Computed values

B occupying an interstitial site at the (101) twin boundary of C54-structured TiSi₂, 1.24 solute atoms nm⁻², cell setting with a shortest and c longest
functional: DFT (PBEsol)
remark: not checked against measurements; the solute's site lies off the boundary plane
E_seg (best site, relative to the matching site in bulk TiSi₂, negative if bound): 0.22 eV